First-principles data

the reaction CH2C(CH)CH2O* → CH2C(C)CH2O* + H* on Ru(10-15) by RPBE//rev-vdW-DF2 (remark: not checked against measurements) → reaction energy with each species adsorbed separately -0.85 eV
decomposition of adsorbed CH3CO to adsorbed CH3 and adsorbed CO on the Mo(111) surface by r2SCAN+rVV10//rev-vdW-DF2 (remark: not checked against measurements) → reaction energy with each species adsorbed separately -0.46 eV